- 3C-SiC (space group F-43m), Pt on Si's site, net spin 0 μB at charge +2 and 1 μB at charge +1: HISS (remark: the same atoms are lower as another defect; such values missed their lab check) Franck–Condon energy E$_{FC}$ in final charge state +2, from the ground-state geometry of initial charge state +1 0.30 eV, HR factor, q = +2, starting at the q = +1 geometry 5.2, effective phonon frequency ħΩ for charge state +2 in the +2/+1 configuration coordinate diagram 49 meV, Franck–Condon energy E$_{FC}$ in final charge state +1, from the ground-state geometry of initial charge state +2 0.32 eV, HR factor, q = +1, starting at the q = +2 geometry 5.2, effective phonon frequency ħΩ for charge state +1 in the +2/+1 configuration coordinate diagram 52 meV
- anatase TiO$_2$, Mn incorporated on the Ti sublattice, net magnetization 4 μB (q = -1), 5 μB (q = -2): HISS (remark: such values missed their lab check) Franck–Condon energy E$_{FC}$ in final charge state -1, from the ground-state geometry of initial charge state -2 1.42 eV, HR factor, q = -1, starting at the q = -2 geometry 25, effective phonon frequency ħΩ for charge state -1 in the -1/-2 configuration coordinate diagram 53 meV, Franck–Condon energy E$_{FC}$ in final charge state -2, from the ground-state geometry of initial charge state -1 1.49 eV, HR factor, q = -2, starting at the q = -1 geometry 34, effective phonon frequency ħΩ for charge state -2 in the -1/-2 configuration coordinate diagram 39 meV